Computed values

Formula  Space group  Case  Method  Magnetic moment [μ_B/atom]
tetragonal CaCoSb<sub>2</sub>(100) surface  P4/nmm, No. 129  8.5 Å thin film  r2SCAN+rVV10  0.49